Calculated properties

Crystal, Space group, Case, Theory, Remark, Phonon frequency (below which 50% of the heat is carried) [THz], Phonon mean free path (below which 50% of the heat is carried) [nm]
3C-SiC, No. 216, "Zr-on-Si substitution, neutral, 1e20 defects/cm³, 300 K, relaxation-time approximation", r2SCAN + T-matrix and Boltzmann transport, this method missed its lab check; may not be converged in the phonon mesh, 2.1, 1900
cubic diamond (C), -, "substitutional Hf, neutral, 1e20 defects/cm³, 300 K, relaxation-time approximation", PBEsol (partly with r2SCAN force constants) + T-matrix and Boltzmann transport, "the same calculation in r2SCAN missed its lab check; from a small supercell, whose images affect the defect strongly", 13, 100
Si, -, "substitutional Zn, neutral, 2 unpaired electrons, 1e20 defects/cm³, 300 K, relaxation-time approximation", HSE06 (partly with r2SCAN force constants) + T-matrix and Boltzmann transport, "the same calculation in r2SCAN missed its lab check; leaves out scattering by the defect's spin or reorientation; rough, as its electronic state depends on the k-points", 1.4, 1700